Q: What does r2SCAN+rVV10 give for Ta(NMe2)5 adsorbed on fluorinated rutile SnO2(110), with 4.7 terminal F and 4.7 bridging F per nm² (coverage 0.78 per nm², intact) (remark: the gap nearly closes, so it's sensitive to the cell and method)?
A: The min. nonbonded d(H···F), H in adsorbate, F in surface is 2.27 Å, the largest change in Ta-N bond length on adsorption is 0.096 Å, the largest change in C-N bond length on adsorption is 0.015 Å and the largest change in C-H bond length on adsorption is -0.010 Å.